Calculated properties

Task: estimate the r2SCAN meta-GGA result for tetragonal Ni-Ir-Zn compound NiIrZn [I4mm].
Answer: magnitude of e²qQ/h at the Ir site 165 MHz and highest-frequency Ir NQR line 82.6 MHz